{"formula": "Sn2SO2", "sg": "Cm, No. 8", "xc": "rVV10", "remark": "doubtful: the cell and its end members may not have kept one structure", "energy of mixing from Sn2O3 and Sn2S3 in the C2/m structure [meV/atom]": 46.86}